CsHO7S2 (P-1, No. 2) by r2SCAN meta-GGA -> elastic constant (C45) -0.9 GPa, elastic constant (C46) 1.2 GPa, elastic constant (C56) -3.1 GPa
Ba3Ga2Pb2 (Immm) by r2SCAN meta-GGA -> permittivity at 633 nm (ε1) 6.9, permittivity at 633 nm (ε2) 22